{"compound": "ScCuOS", "space_group": "P4/nmm, #129", "system": "at 5 gigapascals", "method": "DD-RSH-CAM", "calculated smallest direct gap [eV]": 3.360}
{"compound": "BaCa3Se4", "space_group": "Cmmm, #65", "system": "at the lattice parameters of BaCa3S4", "method": "DFT-r2SCAN", "calculated smallest direct gap [eV]": 2.082}
{"compound": "Na2CdSiSe2Te2", "space_group": "C2", "method": "DFT-HSE06", "calculated smallest direct gap [eV]": 2.292}
{"compound": "MgSnAsSb", "space_group": "R3m, #160", "method": "BEEF-vdW", "remark": "doubtful: the gap is so narrow that the bands may be crossed or inverted", "calculated smallest direct gap [eV]": 0.028}
{"compound": "CsRbK2I4", "space_group": "P2/m, #10", "system": "at 2 gigapascals", "method": "DFT-PBEsol", "calculated smallest direct gap [eV]": 4.072}
{"compound": "Sc2GaN3", "space_group": "C2/m, #12", "method": "GW (G0W0 from PBE)", "calculated smallest direct gap [eV]": 2.046}
{"compound": "RbKLi2Se2", "space_group": "P4mm, #99", "system": "(110) biaxial strain, ε = +1.5%", "method": "DFT-HSE06", "calculated smallest direct gap [eV]": 3.269}
{"compound": "calcium bromide", "space_group": "R-3m, #166", "method": "PBEsol+D3(BJ)", "calculated smallest direct gap [eV]": 4.798}